DFT results

We ran r²SCAN+SOC on the (110) surface of YZr2Ga (Cmcm) (4.2 Å film) and found that its electron work function is 3.01 eV.
We ran DFT-PBEsol on MoNiO4 (Cmcm) and found that its magnetization M is 0.33 Bohr magnetons per atom.
We ran r²SCAN+D3(BJ)-ATM+SOC on InAl2PSb2 (Imm2) and found that its me* is 0.21 m_0.
When a neutral vacancy on the tellurium sublattice (7-fold site) in K3SiTe3 (C2/m) (28-atom supercell) is calculated with DFT (LDA), the calculated largest Eg near the Fermi energy is 1.474 eV and the calculated HOMO-LUMO energy gap ΔEHL is 1.474 eV.
We ran WC on Y substituting for Pt in A15 Nb3Pt (Pm-3n) (1 in 8) and found that its density of states within about 0.4 eV of the Fermi energy is 1.073 states/eV per atom.
We ran DFT (LDA) on bismuth on the tellurium site (4-fold site) in MoS4Sn3Te4 (Cm) (substituted fraction x = 1/8) (remark: doubtful: it includes the strain energy of another functional's geometry) and found that its substitutional energy is 0.34 eV.
We ran DFT-HSE06 on Br3CsPd (C2/m) and found that its unit-cell edge length a is 7.739 Å, its b lattice parameter is 10.95 Å, its unit-cell parameter c is 9.474 Å, its crystallographic density Dx is 3.993 g/cc, its avg. NN distance rNN is 2.692 Å and its β angle of the conventional unit cell is 96.84 degrees.
When the (10-10) C8Cs surface (P6/mmm) (12.9 Å thin film) is calculated with DFT-PBEsol, the electron work function is 2.84 eV.
We ran DFT-PBEsol on a neutral vacancy on the lanthanum sublattice (site 1 of 3) in CaLa3Pt2 (Pmc2_1) (24-atom simulation cell, with respect to the elemental phases) and found that its defect formation enthalpy ΔHf is 1.47 eV.
We ran DFT-HSE06 on the (100) surface of CsSrCl3 (P4/mbm) (7.8 Å film) and found that its calculated electronic band gap is 6.09 eV.
We ran AM05 on Ba2O3S3Sn2 (Fmmm) and found that its formation enthalpy is -1.54 eV per atom.
When a (100) film of GaScY (~8 Å thick, indexed on the ordered crystal's axes, outermost Ga replaced by Cd) is calculated with DFT-HSE06, the density of states within about 0.2 eV of the Fermi energy is 0.953 states/eV per atom.
We ran DFT-r2SCAN on the (110) PdRh2Ru surface (P4/mmm) (3.8 Å thin film) and found that its density of states within about 0.2 eV of the Fermi energy is 1.977 states/eV per atom.
When the (001) La5Pt2 surface (C2/c) (3.6 Å thin film) is calculated with DFT-r2SCAN, the avg. NN distance rNN is 2.809 Å, the z_max − z_min of the slab's atomic positions is 3.453 Å and the shortest interatomic distance d_min is 2.743 Å.
We ran DFT-r2SCAN on In substituting for Si in Y2Pt4Ga3Si (P-4m2) (1 in 4) and found that its substitutional energy is 0.67 eV.
We ran DFT-HSE06 on the (100) LaMgNO surface (Pca2_1) (11.4 Å thin film) and found that its surface energy γ is 0.80 J m⁻².
When niobium on the titanium site (site 1 of 3) in Fe4RuTi5 (P4/mmm) (substituted fraction x = 1/20) is calculated with DFT-HSE06, the substitutional energy is 1.03 eV.
When Ag3KS4Zr (P-43m) is calculated with MACE-MPA-0+D3(BJ) (machine-learned potential), the bulk modulus B0 is 38 GPa.
When zinc on the aluminum site (next to 6 Al and 8 Ru) in Al4PtRu3 (Pmmm) (substituted fraction x = 1/16) is calculated with r²SCAN+SOC (remark: doubtful: it includes the strain energy of another functional's geometry), the substitutional energy is 1.78 eV.
We ran DFT-HSE06 on a neutral vacancy on the antimony sublattice (site 1 of 3) in Au5Sb3 (Pmm2) (Au-rich limit, 32-atom supercell) (remark: doubtful: it includes the strain energy of another functional's geometry) and found that its defect formation enthalpy ΔHf is 0.09 eV.
We ran DFT-r2SCAN on phosphorus on the selenium site (site 3 of 3) in Cd4Se3Te (R3m) (substituted fraction x = 1/12) and found that its unit-cell edge length a is 4.381 Å, its unit-cell parameter c is 43.45 Å, its ⟨dNN⟩ (dopant site, 4-fold coordination) is 2.510 Å and its change in cell volume per atom is -0.902 %.
We ran DFT-r2SCAN on Re substituting for Y in 2H-YCuO2 (P63/mmc) (1 in 8) (remark: doubtful: it includes the strain energy of another functional's geometry) and found that its substitutional energy is 8.57 eV.
When lead on the tin site (site 2 of 3) in CaNb6Sn6 (P6/mmm) (substituted fraction x = 1/18) is calculated with HSEsol, the density of states within about 0.4 eV of the Fermi energy is 0.348 states/eV per atom.
When zirconium on the lanthanum site in BLaNPt (P4/nmm) (substituted fraction x = 1/8) is calculated with DFT-r2SCAN, the density of states within about 0.4 eV of the Fermi energy is 0.289 states/eV per atom.
When a sheet of Te2As2Se is calculated with LAK, the valence band maximum below the vacuum level is 4.91 eV.
When the (11-20) AuBa2Mg surface (R3m) (19.0 Å thin film) is calculated with DFT-HSE06, the density of states within about 0.2 eV of the Fermi energy is 0.758 states/eV per atom.
When Sn2Ta (P6_422) is calculated with PET-MAD-S 1.6 (machine-learned potential), the formation enthalpy is 0.11 eV per atom.
When the (10-10) surface of WTi2O6 (P-31m) (4.3 Å film) is calculated with DFT-PBEsol (remark: doubtful), the electron work function is 3.29 eV.
We ran DFT-PBEsol on As3Ga6P2Sb (Cm) and found that its formation energy referenced to the Cm phases of Ga6P5Sb and Ga6As5Sb is 16.30 meV atom⁻¹.
We ran DFT-r2SCAN on the (001) surface of CsC2N5 (C2/c) (15.0 Å film) and found that its electron affinity (EA) is 2.08 eV.
When a neutral vacancy on the titanium sublattice (next to 8 Al and 4 Ti) in Al6TaTi5 (Cmmm) (36-atom supercell) is calculated with HISS, the density of states within about 0.4 eV of the Fermi energy is 0.461 states/eV per atom.
We ran DFT-r2SCAN on CN6Ti7 (C2/m) and found that its unit-cell edge length a is 9.958 Å, its b lattice parameter is 3.001 Å and its unit-cell parameter c is 9.008 Å.